Computed values

compound & space group & system & functional & result \\
\hline
W$_2$CuAl & Pmmm & - & PET-OMAD-S (machine-learned potential) & wavenumber of the lowest-lying optical phonon at the Brillouin zone centre (negative if imaginary) -48.39 cm^-1 \\
Bi2O2S & P-3m1 & -2% biaxial strain in the (0001) plane & PET-OMat-S (machine-learned potential) & wavenumber of the lowest-lying optical phonon at the Brillouin zone centre (negative if imaginary) 68.43 cm^-1 \\
NbVAu$_2$ & P4/mmm & under biaxial strain of -1.5% in the (110) plane & optPBE-vdW & wavenumber of the lowest-lying optical phonon at the Brillouin zone centre (negative if imaginary) 75.64 cm^-1 \\
ScNi$_2$P$_2$ & P-3m1 & - & PET-OMat-S (machine-learned potential) & wavenumber of the lowest-lying optical phonon at the Brillouin zone centre (negative if imaginary) 127.2 cm^-1 \\
MgY$_3$C & Pm-3m & - & r2SCAN & wavenumber of the lowest-lying optical phonon at the Brillouin zone centre (negative if imaginary) 108.3 cm^-1 \\
ordered CuIn$_{0.5}$Ga$_{0.5}$Te$_2$ & I-4 & - & MACE-MPA-0 (machine-learned potential) & wavenumber of the lowest-lying optical phonon at the Brillouin zone centre (negative if imaginary) 54.84 cm^-1 \\
PNSe & P3$_2$ & - & LDA & wavenumber of the lowest-lying optical phonon at the Brillouin zone centre (negative if imaginary) 68.03 cm^-1 \\
In$_5$AlAs$_2$Sb$_4$ & P3m1 & - & MACE-MPA-0 (machine-learned potential) & wavenumber of the lowest-lying optical phonon at the Brillouin zone centre (negative if imaginary) 22.44 cm^-1 \\
Rb3CuI2 & Immm & +1.5% biaxial strain in the (001) plane & MACE-MPA-0 (machine-learned potential) & wavenumber of the lowest-lying optical phonon at the Brillouin zone centre (negative if imaginary) 29.65 cm^-1 \\
Al$_3$AsSb$_2$ & I-4m2 & +3% uniaxial strain parallel to [001] & r2SCAN & wavenumber of the lowest-lying optical phonon at the Brillouin zone centre (negative if imaginary) 67.83 cm^-1; mean κ$_{lat}$ (T = 300 K) 41.85 W/(m·K); κ$_{ph}$(300 K) perpendicular to the c axis 45.60 W/(m·K); average κ$_L$ at 300 K (isotopically pure) 43.38 W/(m·K) \\
PdPt$_5$Ag$_2$ & Immm & -0.8% uniaxial strain parallel to [001] & r2SCAN & wavenumber of the lowest-lying optical phonon at the Brillouin zone centre (negative if imaginary) 79.26 cm^-1 \\
Ge$_3$Pb$_2$C$_3$ & Fmm2 & - & HSE06 & wavenumber of the lowest-lying optical phonon at the Brillouin zone centre (negative if imaginary) 81.22 cm^-1 \\